According to rev-vdW-DF2, BH₂OC(CH₃)(CHC(CH₃)(O)) adsorbed on the Ir(111) surface (remark: some starts fell apart, so it may be short-lived) has a d_min(B–Ir), adsorbate B to surface Ir of 2.14 angstrom, a d_min(H–Ir), adsorbate H to surface Ir of 1.68 angstrom, a d_min(O–Ir), adsorbate O to surface Ir of 2.12 angstrom, a d_min(C–Ir), adsorbate C to surface Ir of 2.11 angstrom, a maximum B–H bond distance in the adsorbate of 1.49 angstrom and an internal B-O bond length of the adsorbate of 1.44 angstrom.

According to r2SCAN-D4//PBE0-D3(BJ), gaseous IrF4 has an energy of the broken-symmetry doublet relative to the quartet of 53.1 kJ/mol.

At the r2SCAN level, Ir replacing Al in alpha-aluminum oxide [R3̄c] (total magnetization (μB): 1 for q = -1, 2 for q = -2) (remark: one charge is never the lowest (negative U); the spin is unsure; such barriers missed their lab check, and real ones can be far lower) shows a classical barrier to electron trapping by the defect in charge state -1, from configuration-coordinate curves of 0.12 eV.

At the rev-vdW-DF2 level, CH3C(C)NC adsorbed on Co/Si-terminated CoSi(100) (remark: this method missed its lab check) shows a formation energy relative to CH₄(g), NH₃(g) and H₂(g) of 5.52 eV.

According to r2SCAN, a freestanding 0.57-nm-thick (110)-oriented thin film of CuAl₂ (copper dialuminide) [I4/mcm] (5-layer slab, Al-terminated on both sides, outermost Al–Al interlayer spacing 1.35 Å before relaxation, ordered Cl adlayer on the top surface at 4.9 atoms/nm², transport along [001] at 300 K) (remark: not checked against measurements) has a width-normalised Sharvin conductance GSh/W of 4.37 G₀/nm, a Sharvin conductance per unit cross section GSh/A of 0.599 ×10¹⁵ S/m², a per-area ballistic conductance ratio (G/A)/(G/A)_bulk of 0.537, a fraction of bulk conductivity at the same constant scattering time of 0.245 and a ballistic conductance normalized to the clean-film value in the same crystallographic direction of 0.673.

At the r2SCAN with a full core hole level, an O atom (neighbours Ga at 1.91 Å (which has 5 O), Zn at 1.92 Å (4 O), In at 2.13 Å (5 O)) in amorphous InGaZnO4 of low density (5.53 g/cm³) (defect-free, quenched sample 2, 1 eV broadening, energy scale calibrated to ZnO's measured peak) (remark: such values missed their lab check; a learned potential made the glass) shows an E_onset (O K-edge, σ = 0.25 Mb) of 531.42 eV, an absorption-weighted mean photon energy ⟨E⟩ at the O K edge from 528 to 548 eV of 538.86 eV, an O K-edge XAS peak position (1st of 4 peaks) of 534.0 eV, an O K-edge NEXAFS peak energy (2nd peak out of 4) of 535.6 eV, an E_peak (O K-edge absorption, peak 3 of 4) of 540.9 eV and an oxygen K-edge absorption peak energy (4th of 4 peaks) of 544.4 eV.

According to scalar-relativistic CCSD(T), an isolated system of one neutral cobalt atom and one neutral gold atom (lowest state identified, atoms colliding head-on, vs. initial relative kinetic energy) (remark: not checked against measurements; less sure, as one determinant describes the pair poorly) has an apsis of the collision at 1 eV of 1.888 angstrom, an apsis of the collision at 3 eV of 1.789 angstrom and an apsis of the collision at 10 eV of 1.600 angstrom.

At the PBE0-D3(BJ)//ωB97X-D3(BJ) level, the fragmentation of ReO into rhenium and oxygen atoms in the vapor phase (remark: not checked against measurements; a ground state's spin is unsure; lacks the spin-orbit correction) shows an energy required to break the bond at T = 0 K of 4.96 eV.

At the r2SCAN+rVV10 level, a surface W atom (bonded to H and 10 W, and to C and Hf of the adsorbate; 0.1 Å above the adsorbate-free surface's top heavy atom) beside reacted HfCp2Cl2 (split into C10H9ClHf (on W), H (on W) and Cl (on W)) on bare W(110) slab (surface concentration Γ = 0.88 nm⁻²) (remark: other products may be lower) shows a d(W–H) of 1.86 angstrom, a shortest W-W bond distance of 2.68 angstrom, a longest W-W bond distance of 3.27 angstrom, a surface–adsorbate W–C bond length of 2.37 angstrom and a surface–adsorbate W–Hf bond length of 2.98 angstrom.

According to RPBE//rev-vdW-DF2, SiBr₃Cl* → SiBr₃* + Cl* on the Si-terminated C54-TiSi₂(111) surface has a transition-state energy relative to the gas-phase reactant of 1.06 eV.

At the r2SCAN level, an In atom (bonded to 4 O; 2.98 Å from the defect) at an O vacancy (charge +2; the missing O was bonded to 3 In; nearest metals In at 2.3 Å, In at 2.5 Å, In at 3.0 Å, In at 3.2 Å and In at 3.5 Å) in a-InGaZnO (In:Ga:Zn = 10:1:1) (remark: not checked against measurements; a learned potential made the glass; without the cell's charged background, about 0.2 eV higher per unit of positive charge; with the core hole its sign may differ) shows an In 1s binding energy shift without final-state effects, relative to the In average in the defect-free film of 0.67 eV and an initial-state indium 1s core-electron binding energy minus that of the same atom without the defect of 0.57 eV.

At the PBEsol level, Hf lattice sites left vacant at random in HfN (hafnium nitride) [Fm3̄m] (6% of Hf sites, equivalent to 2.9 per 100 total lattice sites) shows an atomic RMSD from ideal lattice sites of 0.06 angstrom and a largest principal strain against the perfect crystal at equal volume (in any cell, uncertain by up to 2 points) of 0.2 %.

At the rev-vdW-DF2//r2SCAN+rVV10 level, the reaction Ru(chd)(CO)3 → RuC9H8O3* (in which its C bonds to the surface's N; Ru(chd)(CO)3 = tricarbonyl(1,3-cyclohexadiene)ruthenium) on bare TiN(100) (1.16 nm² cell) (remark: not checked against measurements) shows a ΔEr for forming the adsorbed products from the non-interacting reactants of -1.05 eV.

At the LC-ωPBE-D3(BJ)/SMD//B3LYP-D4 level, the aqueous cleavage of the Si-H bond of Si(OH)-H on an edge of a ten-atom cage cut from silicon and capped with H, as on a (100) face (a cluster model of silicon) by OH⁻ (3 added explicit waters, c(etchant) = 1 mol/L, along the associative path) (remark: this method missed its lab check) shows a free energy of the pre-reaction complex with respect to the isolated reactants at 25 °C of -12.8 kJ/mol, a ΔG‡(TS1) vs. separated reactants (Si–O formation, 25 °C) of 53.3 kJ/mol, a ΔGIM relative to the sum of the isolated reactants (adduct intermediate, T = 25 °C) of 17.8 kJ/mol, a Gibbs energy ΔG of the second TS (silicon–hydrogen bond cleavage and 2 hydrogen transfers) relative to the separate reactants at 25 °C of 48.2 kJ/mol and a Gibbs free energy of the product complex relative to the separated reactants at 25 °C of -78.2 kJ/mol.

At the r2SCAN+rVV10 level, the etch step (*O)3Si(OCH3) + H2O(g) → (*O)3Si(OH) + CH3OH(g) (H2O replacing OCH3) on (101)-oriented α-cristobalite SiO₂ with 4.9 single surface silanol groups per square nanometer (simulation box with 1.63 nm² in-plane area) shows a d(Si–O) of the new bond in the product of 1.63 angstrom.

According to ωB97M-V/SMD//B3LYP-D4, the third transition state in the aqueous cleavage of the Ti-N bond of Ti(OH)3-NHTi(OH)3 (a cluster model of the oxidised surface of a nitride of Ti) by Cl⁻ (3 further explicit waters, etchant at 1 mol/L, a path on which the metal first binds the new group; at this point: Ti-N breaks) has a WBI of the Ti–N bond to the leaving group of 0.07, an IAO charge on the central Ti atom of 1.33 e and a q_IAO(leaving N) of -0.92 e.

According to r2SCAN+rVV10, a shorted capacitor of polar (Pca21) HfO2 (001) between N-ended VN(111) electrodes (8 cation planes thick, rock-salt VN strained to fit the film, abrupt single-domain model, polarization counted from cubic fluorite, at the interface that the polarization points away from) (remark: not checked against measurements; an electrode reconstructed; the film reconstructed here) has a number of contacts from film Hf to electrode V, normalized by interface area of 12.7 per nm², a shortest contact distance between film Hf and electrode V atoms of 2.84 angstrom and a mean interfacial bond length between film Hf and electrode V of 3.50 angstrom.

According to rev-vdW-DF2, SiH₂I₂ adsorbed on the bare (111) facet of Rh (coverage 1.01 per nm², reacted: split into SiH (on Rh), H (on Rh) and 2 × I (on Rh), 1 Si-H and 2 I-Si bonds opened) has a d_min(Si_ads-Rh_surf) of 2.29 angstrom.

At the r2SCAN+rVV10 level, a C atom (in C2H5; bonded to 3 H and C) of the adsorbed product of the step ZnEt2 → ZnEt* + Et* on bare Ru(0001) (coverage 0.99 per nm²) (remark: the product may have lower forms) shows a d(C–H) of 1.09 angstrom, a bond length d(C-C) of 1.54 angstrom and a height h above the top non-H atom of the adsorbate-free slab of 3.0 angstrom.

According to PBEsol on r2SCAN geometries, the γ-line for a rigid shift of 1/3[1̄21̄0] on the (101̄0) plane of CdS (cadmium sulphide) [P6₃mc] (narrowly spaced planes, interplanar spacing 1.20 Å) (remark: not checked against measurements) has an unstable stacking fault energy γ_usf with in-plane relaxation also allowed of 921 mJ/m².

According to ωB97M-V/SMD//B3LYP-D4, the breaking of the Ge-H bond by aqueous OH⁻ in germanium modeled as the cluster GeH(GeH₃)₂-H (1 further explicit water, etchant at 1 mol/L, direct path with no adduct) (remark: this method missed its lab check; the change with temperature is unreliable; with so few waters the separated reactants lie too high, so the etchant seems too reactive; ωB97M-V's barriers for Ge and SiGe are far above those from measured etch rates) has a ΔG‡ at 80 °C (maximum rise in G from the reactants or any prior minimum) of 107.4 kJ/mol and a log10(k_Eyring/s⁻¹) per bond at 80 °C with 1 mol/L etchant of -3.0.

At the ωB97X-D3(BJ) level, gaseous BH2(OMe) (name: methoxyborane) shows an energy of zero-point vibrations of 1.744 eV, a lowest harmonic vibrational wavenumber of 127 cm^-1 and a highest harmonic frequency of 3148 cm^-1.

According to HSE06//r2SCAN+rVV10, the removal of one surface atom as SiH4(g) on Si(111) with a full top-site H termination (one H per top Si atom) after adsorbing 1.7 H per nm² (periodic surface cell, 1.15 nm² in area) (remark: not checked against measurements; a rebuilt layer, which a real surface needn't reach; an upper bound) has an E_removal (easiest site found, any ligands from the surface) of 3.78 eV.

At the HSE06 level, interstitial O atom in the vicinity of the a-Al₂O₃/a-InGa₃Zn₂O₈ interface (on the a-InGa₃Zn₂O₈ side, 1.6 Å from interface 2, bonds: 1 O at charge +2, 2 Ga and 1 Zn at charge -2) (remark: one site in one model; includes a wider rearrangement of the stack; this method missed its lab check) shows an effective Hubbard correlation energy U of the defect at charge 0 of 0.75 eV and an effective Hubbard correlation energy U of the defect at charge -1 of -1.06 eV.